Calculated properties

compound & space group & theory & remark & result \\
\hline
Ga₃Al₂P₃Sb₂ & No. 160 & PET-OMAD-S (machine-learned potential) & - & bulk modulus 65 GPa \\
MgTi3C & Pm-3m & r²SCAN & - & density of states within about 0.2 eV of the Fermi energy 0.556 states/eV per atom; orientationally averaged unscreened plasma frequency 3.417 eV; bulk resistivity × MFP, directional mean 14.76 10⁻¹⁶ Ω m² \\
Pd₂Au & No. 139 & HSE06 & - & heat of formation -0.1 eV per atom \\
ZrNbAl₄ & No. 191 & SevenNet-0 (machine-learned potential) & doubtful: the cell is unstable against strain in DFT & bulk modulus 114 GPa \\
LaCuSeTe & R-3m & r²SCAN & - & theoretical density 6.176 g/cm^3; ⟨dNN⟩ 2.799 Å; a-axis lattice constant 4.634 Å; length of lattice vector c 35.48 Å; average distance from the Cu site to its 4 nearest neighbors 2.721 Å \\
SrMg₂AuGa & No. 107 & PBEsol & - & theoretical energy band gap 0.0 eV \\
ZrNiGe & No. 129 & HSE06 & - & density of states within about 0.2 eV of the Fermi energy 0.327 states/eV per atom \\
AgCuGa2S2Te2 & C2 & r²SCAN & - & minimum optical phonon frequency ω_min at the Γ point (imaginary modes negative) 33.42 cm^-1 \\